DFT results

PBE+D3(BJ) gives LuLaTe₆ (Amm2) (-2.4% [100] uniaxial strain) a maximum first-shell bond length around lutetium of 3.283 Å and an average transverse strain of 0.892 %. DFT-PBE gives LuInGaAlO6 (Cm) (+1.2% uniaxial strain along [010]) a maximum first-shell bond length around lutetium of 2.432 Å and an average transverse strain of -0.206 %. DFT-PBEsol gives M'-type LuTaO₄ (-1% [010] uniaxial strain) a maximum first-shell bond length around lutetium of 2.452 Å and an average transverse strain of 0.222 %. DFT-PBEsol predicts that LuAlO₃ (R3c) ((0001) biaxial strain, ε = +0.8%) (remark: doubtful) has a maximum first-shell bond length around lutetium of 2.411 Å. DFT-PBE predicts that LuTiO3Cl (C2/m) (-1.6% biaxial strain in the (010) plane) has a maximum first-shell bond length around lutetium of 2.374 Å and an out-of-plane strain normal to (010) of 1.134 %. DFT-PBE gives LaLuO₃ (Pnma) (+3% [010] uniaxial strain) a maximum first-shell bond length around lutetium of 2.289 Å and an average transverse strain of -0.769 %. DFT-PBEsol predicts that LuScTaNbO₈ (P2) ((010) biaxial strain, ε = +3%) has a maximum first-shell bond length around lutetium of 2.287 Å and an out-of-plane strain normal to (010) of -2.718 %. DFT-PBE predicts that La2YLuO6 (Pm) (+0.8% biaxial strain in the (100) plane) has a maximum first-shell bond length around lutetium of 2.699 Å and an out-of-plane strain normal to (100) of -0.852 %. DFT-PBE predicts that LuSbPNF₂ (Pm) ((010) biaxial strain, ε = +0.8%) has a maximum first-shell bond length around lutetium of 2.242 Å and an out-of-plane strain normal to (010) of -0.345 %. DFT-PBEsol predicts that Lu2RhCoC2 (Pmmm) (-1.5% biaxial strain in the (100) plane) has a maximum first-shell bond length around lutetium of 2.422 Å and an out-of-plane strain normal to (100) of 0.567 %.